DFT results

Within PBEsol on rescaled r2SCAN geometries, a free-standing 0.64 nm diameter [0001] nanowire of Os [P63/mmc] (10 atoms per repeat) (remark: functionals differ widely on its moments) is found to have a density of states at the Fermi level of 1.07 states/(eV atom).

A free-standing (110) slab, 3.05 nm thick, of nickel disilicide [Fm-3m] (thickness of 16 atomic planes) was studied in PBEsol on rescaled r2SCAN geometries, where its density of states at the Fermi level equals 0.264 states/(eV atom).

Within r2SCAN, a free-standing 0.67 nm thick (110) film of Rh [Fm-3m] (5 atomic layers, with 9.8 O atoms/nm² adsorbed in an ordered layer on the top face) (remark: magnetic here, unlike the bulk, perhaps spuriously; functionals differ widely on its moments) is found to have an electronic density of states D(E_F) per atom of the conducting material of 1.30 states/(eV atom).

Randomly placed interstitial C atoms in RhAl [Pm-3m] (2.8 per 100 lattice sites) was studied in PBEsol (remark: a cell changed shape, which a film might not allow), where its density of states at the Fermi level equals 0.37 states/(eV atom).